In7P6As (Imm2), Ge substituting for P (site 3 of 3), 1 in 12 | r2SCAN+rVV10 | substitution energy 1.64 eV
ScAuGa (P6₃/mmc, No. 194) | GGA-PBEsol (remark: without LO-TO splitting) | highest zone-center phonon 266 cm-1